According to HSE06, S on C's site next to vanadium (V, which isn't a vacancy) on Si's site in 4H-SiC (P63mc) (4H polytype, charge +1, spin 1, on the quasi-cubic site of C and the quasi-cubic site of Si, about C3v symmetry) has a net spin magnetization summed over all C sites of 0.06 electrons, a net spin magnetization summed over all S sites of 0.03 electrons, a net spin magnetization summed over all Si sites of 0.12 electrons and a net spin magnetization summed over all V sites of 1.79 electrons.
At the PBEsol on HSE06 geometries level, the N_C–S_C center in cubic diamond (C) (Q = 0, S = 1/2, point group ~Cs) (remark: this charge is never the stable one) shows a net spin magnetization summed over all C sites of 0.77 electrons, a net spin magnetization summed over all N sites of 0.01 electrons and a net spin magnetization summed over all S sites of 0.22 electrons.